With optB88-vdW//rev-vdW-DF2, we obtain for the CH3O* ⟶ CH3* + O* dissociation on the mixed Ru/Si-terminated (110) facet of RuSi (CsCl type) (remark: the same calculation in rev-vdW-DF2 missed its lab check; the program warned about an electronic state) an activation energy (Ea) relative to the adsorbed reactant state of 1.61 eV.

Calculations on F loss from SiHF* to give SiH* and F* on the Si-terminated (111) facet of C54-type TiSi2 already carrying 17.6 Si adatoms per nm² (1.36 nm² cell) with RPBE//rev-vdW-DF2 (remark: the surface itself rearranges; the layer rearranges into a lower form than its reference; the layer has a lower arrangement that the search missed; the search may have missed a lower arrangement of the layer) yield an activation energy (Ea) relative to the adsorbed reactant state of 1.47 eV.

With r2SCAN+rVV10//rev-vdW-DF2, we obtain for cyclo[C(CH2CH3)CHCH(O)CHCHCH]* + * → cyclo[C(CHCH3)CHCH(O)CHCHCH]* + H* over Mo(111) (remark: the same calculation in rev-vdW-DF2 missed its lab check) an activation energy (Ea) relative to the adsorbed reactant state of 0.26 eV.

With RPBE//rev-vdW-DF2, we obtain for dissociation of adsorbed SiHF3 into SiF3* and H* on Si-terminated t-MoSi2(112) (tetragonal) an activation energy (Ea) relative to the adsorbed reactant state of 0.82 eV and a saddle-point energy with respect to the gaseous reactant of 0.91 eV.

With RPBE//rev-vdW-DF2, we obtain for the reaction CH3CC* → CH2CC* + H* on Ru(10-11) an activation energy (Ea) relative to the adsorbed reactant state of 0.86 eV.

With optB88-vdW//rev-vdW-DF2, we obtain for the reaction CHCC* → CCC* + H* on Ni/Si-terminated NiSi(111) (remark: the same calculation in rev-vdW-DF2 missed its lab check) an activation energy (Ea) relative to the adsorbed reactant state of 1.75 eV.

With rev-vdW-DF2, we obtain for the reaction Co(cyclo[CCHCHCHCH])* → Co* + cyclo[CCHCHCHCH]* on Co/Si-terminated CoSi(100) precovered with 15.4 Si per nm² (1.17 nm² cell) (remark: this method missed its lab check on clean surfaces' barriers; the surface itself rearranges; the barrier may be too high, as the path starts above the reactants' lowest state; the saddle has no imaginary mode on a rigid slab) an activation energy (Ea) relative to the adsorbed reactant state of 1.84 eV.

With r2SCAN+rVV10//rev-vdW-DF2, we obtain for the dissociation step *CCCCC → *CCC + *C2 on the (111) facet of Rh (remark: the same calculation in rev-vdW-DF2 missed its lab check; the slab's lower magnetic state isn't used) an activation energy (Ea) relative to the adsorbed reactant state of 1.53 eV.

Calculations on the reaction BH2OC(CF3)(CHC(CF3)(O))* → hfac* + BH2* on Ir(211) (hfac: hexafluoroacetylacetonate) with optB88-vdW//rev-vdW-DF2 (remark: the same calculation in rev-vdW-DF2 missed its lab check; a bond is so stretched that an adsorbate may be little more than its pieces; a lower path, on which other bonds change too, may exist; the barrier may be far too high, as the path may not begin at the reactant's lowest pose; further bonds break past the saddle) yield an activation energy (Ea) relative to the adsorbed reactant state of 0.89 eV.

With rev-vdW-DF2, we obtain for the reaction HN(CH3)2* → N(CH3)2* + H* on N-terminated ε-TaN(10-11) (remark: this method missed its lab check) an activation energy (Ea) relative to the adsorbed reactant state of 0.82 eV and a saddle-point energy with respect to the gaseous reactant of -1.10 eV.

With rev-vdW-DF2, we obtain for CH3N(CH2)CH3* dissociation to CH3N(CH2)CH2* + H* on the Al3Sc(111) surface exposing both Al and Sc (remark: this method missed its lab check) an activation energy (Ea) relative to the adsorbed reactant state of 1.24 eV.

With r2SCAN+rVV10//rev-vdW-DF2, we obtain for the reaction Mo(NH)I2* → MoNI2* + H* on Mo/N-terminated β-Mo2N(001) (remark: the same calculation in rev-vdW-DF2 missed its lab check; the program warned about an electronic state) an activation energy (Ea) relative to the adsorbed reactant state of 1.27 eV.